| formula | case | functional | remark | smallest bonded N–Ti distance [Å] | distance from N to its farthest bonded Ti neighbor [Å] | interatomic distance of the N-Si bond (substrate to adsorbate) [Å] |
|---|---|---|---|---|---|---|
| bare TiN(100) | surface N atom (bonded to 5 Ti, and to Si of the adsorbate; 0.4 Å above the adsorbate-free surface's top heavy atom) beside intact adsorbed SiBr4, coverage 0.86 per nm² | r²SCAN+rVV10 | partly dissociated, with a bond stretched by over 18%; at best metastable, as a reacted form is lower | 2.24 | 2.46 | 1.88 |